Sc2Ta2C3 (R-3m), (0001) surface / r²SCAN (remark: on (0001), next to Sc) / ΔE‡_diss(NH3*, r²SCAN): 0.37 eV / r2SCAN saddle-point energy for NH3 dissociation: -0.629 eV / r2SCAN final-state (FS) energy of NH3 split into neighbouring adsorbates: -3.35 eV
Co2Ga4Mn (1 1 2) (P4/mmm) / r²SCAN (remark: on (112), N next to Co and Ga, H to Co) / ΔE‡_diss(NH3*, r²SCAN): 1.04 eV / r2SCAN activation energy for NH3 dissociation from the gas phase: 0.19 eV / r2SCAN saddle-point energy for NH3 dissociation: 0.193 eV
CdIn3Zr2 (1 3 1) (Cmmm) / r²SCAN (remark: on (131), next to Zr) / ΔE‡_diss(NH3*, r²SCAN): 0.97 eV / r2SCAN saddle-point energy for NH3 dissociation: -0.105 eV
CeOSi (10-14) (R-3m) / r²SCAN (remark: on (10−14), N next to Ce, H to Ce and O) / ΔE‡_diss(NH3*, r²SCAN): 0.84 eV / r2SCAN activation energy for NH3 dissociation from the gas phase: 0.04 eV / r2SCAN saddle-point energy for NH3 dissociation: 0.036 eV
Al2CTa3 (1 1 0) (P4_132) / r²SCAN (remark: on (110), next to Ta) / ΔE‡_diss(NH3*, r²SCAN): 0.69 eV / r2SCAN final-state (FS) energy of NH3 split into neighbouring adsorbates: -2.84 eV / r2SCAN saddle-point energy for NH3 dissociation: -0.764 eV
Cu2GaInO4 (10-10) (P-3m1) / r²SCAN (remark: on (10−10), N next to Ga, H to O) / ΔE‡_diss(NH3*, r²SCAN): 0.67 eV / r2SCAN final-state (FS) energy of NH3 split into neighbouring adsorbates: -0.42 eV / r2SCAN saddle-point energy for NH3 dissociation: -0.365 eV
Zr23S32 (P1), (001) surface / r²SCAN (remark: on the first side of (001), N next to Zr, H to S) / ΔE‡_diss(NH3*, r²SCAN): 1.32 eV / r2SCAN activation energy for NH3 dissociation from the gas phase: 0.24 eV / r2SCAN final-state (FS) energy of NH3 split into neighbouring adsorbates: 0.11 eV / r2SCAN saddle-point energy for NH3 dissociation: 0.238 eV
Hf2In3Zr3 (0 0 1) (Immm) / r²SCAN (remark: on the first side of (001), next to Zr) / ΔE‡_diss(NH3*, r²SCAN): 1.09 eV / r2SCAN final-state (FS) energy of NH3 split into neighbouring adsorbates: -1.49 eV / r2SCAN saddle-point energy for NH3 dissociation: -0.083 eV
ErTl7 (1 1 1) (Fm-3m) / r²SCAN (remark: on the ErTl3 side of (111), N next to Er, H to Er and Tl) / ΔE‡_diss(NH3*, r²SCAN): 1.38 eV / r2SCAN activation energy for NH3 dissociation from the gas phase: 0.36 eV / r2SCAN saddle-point energy for NH3 dissociation: 0.356 eV
Mg17CdAl11 (Cm), (110) surface / r²SCAN (remark: on the Mg2CdAl side of (110), next to Mg) / ΔE‡_diss(NH3*, r²SCAN): 1.36 eV / r2SCAN activation energy for NH3 dissociation from the gas phase: 0.45 eV / r2SCAN final-state (FS) energy of NH3 split into neighbouring adsorbates: -1.40 eV / r2SCAN saddle-point energy for NH3 dissociation: 0.45 eV
Au3BaIn3 (1 2 1) (Pmmn) / r²SCAN (remark: on (121), N next to Ba, H to Au and Ba) / ΔE‡_diss(NH3*, r²SCAN): 1.85 eV / r2SCAN activation energy for NH3 dissociation from the gas phase: 1.10 eV / r2SCAN saddle-point energy for NH3 dissociation: 1.098 eV
N2PrTi (10-14) (R-3m) / r²SCAN (remark: on (10−14), N next to Pr, H to N and Pr) / ΔE‡_diss(NH3*, r²SCAN): 0.24 eV / r2SCAN saddle-point energy for NH3 dissociation: -0.466 eV